Calculations on the reaction MgBr* + Cl* → Mg vacancy + MgClBr(g) at a top Mg atom (originally bonded to 5 Cl) on (10-14) MgCl₂ (1.56 nm² supercell) with RPBE//r²SCAN+rVV10 (remark: not checked against measurements) yield an energy cost of releasing the etch product from the surface into the gas phase of 1.84 eV.
Calculations on the aqueous oxidation of the Si-As bond of Si(OH)3-AsH2 (a cluster model of arsenic-doped silicon) by peracetic acid (stepwise oxidation mechanism, 3 additional explicit waters, etchant concentration 1 mol/L) with PBE0-D3(BJ)/SMD//B3LYP-D4 (remark: this method missed its lab check; B3LYP-D4 and ωB97M-V disagree, so the saddle may be misplaced) yield a largest free energy barrier at 25 °C measured from the reactants or any preceding minimum of 66.4 kJ/mol and a log10 of the pseudo-first-order Eyring rate constant per bond in s⁻¹ at 25 °C and 1 mol/L etchant of 1.2.
Calculations on the Ir/Ti/Ir via interface, fcc Ir(111) on both sides, with 4 atomic planes of hcp Ti(0001) (stack listed bottom to top, 16:13:16 surface unit cells, maximum strain 1.8%, twist between close-packed rows of successive crystals 14° then 14°, leads twinned) with PBEsol with spin–orbit coupling + Landauer transport (remark: the same calculation in r2SCAN missed its lab check on sharp joins of pure metals; an idealized interface) yield a specific resistance (resistance × area) of 2.28 fΩ m², a mean electron reflectivity of 80.9 % and a specific Landauer conductance (per unit area) of 0.3541 ×10¹⁵ S/m².
Calculations on N on S's site next to interstitial H in 2H-MoS2 in P63/mmc (2H polytype, at the measured lattice, charge 0, atom: Mo with 1 N at 2.09 Å and 5 S at 2.40 to 2.41 Å, 2.1 Å from the defect) with PBEsol ΔSCF on r²SCAN geometries (remark: such values missed their lab check, which had only other elements) yield a ΔBE(Mo 3d) vs. defect-free bulk of 0.07 eV.